DFT results

We ran r2SCAN+rVV10 on the yttrium oxide Y4O5 (Pbca) and found that its computed electronic band gap is 0.80 eV.
When As2Rb6S4Se3Te (P-1) is calculated with HSE06, the computed electronic band gap is 2.47 eV.